As₂Mn₃SiTi₃ in P6̄2m, hexagonal by DFT (r2SCAN) → Vzz(Ti) -3.28 ×10²¹ V/m², EFG asymmetry parameter η at the Ti site 0.37, absolute value of eQV_zz/h at the titanium nucleus 19.6 MHz, highest Ti NQR frequency 4.14 MHz, Vzz(Mn) 0.94 ×10²¹ V/m², EFG asymmetry parameter η at the Mn site 0.30
ScNiCu2 in I-4m2 by DFT (r2SCAN) → Vzz(Sc) 0.07 ×10²¹ V/m², EFG asymmetry parameter η at the Sc site 0.00, absolute value of eQV_zz/h at the scandium nucleus 0.358 MHz, highest Sc NQR frequency 0.077 MHz, Vzz(Ni) -0.32 ×10²¹ V/m², EFG asymmetry parameter η at the Ni site 0.00
Hf₃Ni₂Cu₄ intermetallic in P6̄2m, hexagonal by DFT (r2SCAN) → Vzz(Hf) -8.62 ×10²¹ V/m², EFG asymmetry parameter η at the Hf site 0.50, absolute value of eQV_zz/h at the hafnium nucleus 702 MHz, highest Hf NQR frequency 147 MHz, Vzz(Ni) 5.87 ×10²¹ V/m², EFG asymmetry parameter η at the Ni site 0.00
Fr₆NiO₈Si₂ in P1̄, triclinic by r2SCAN+U → Vzz(Ni) -23.5 ×10²¹ V/m², EFG asymmetry parameter η at the Ni site 0.06, absolute value of eQV_zz/h at the nickel nucleus 92.0 MHz, highest Ni NQR frequency 46.0 MHz, Vzz(Si) 2.95 ×10²¹ V/m², EFG asymmetry parameter η at the Si site 0.23
MoO₇SeZn₂ in P2₁, monoclinic by DFT (r2SCAN) → Vzz(Mo) 3.86 ×10²¹ V/m², EFG asymmetry parameter η at the Mo site 0.89, absolute value of eQV_zz/h at the molybdenum nucleus 2.05 MHz, highest Mo NQR frequency 0.552 MHz, Vzz(Se) -35.5 ×10²¹ V/m², EFG asymmetry parameter η at the Se site 0.05
BrCsFH in Pm, monoclinic by r2SCAN+rVV10 → Vzz(Cs) -1.92 ×10²¹ V/m², EFG asymmetry parameter η at the Cs site 0.70, absolute value of eQV_zz/h at the cesium nucleus 0.159 MHz, highest Cs NQR frequency 0.032 MHz, Vzz(H) 2.62 ×10²¹ V/m², EFG asymmetry parameter η at the H site 0.01
strontium silver phosphide (Sr₂Ag₆P₅) in I4/mmm, tetragonal by DFT (r2SCAN) → Vzz(Sr) 0.13 ×10²¹ V/m², EFG asymmetry parameter η at the Sr site 0.00, absolute value of eQV_zz/h at the strontium nucleus 0.984 MHz, highest Sr NQR frequency 0.164 MHz
FeRh3 in I4/mmm by DFT (r2SCAN) → Vzz(Fe) -0.33 ×10²¹ V/m², EFG asymmetry parameter η at the Fe site 0.00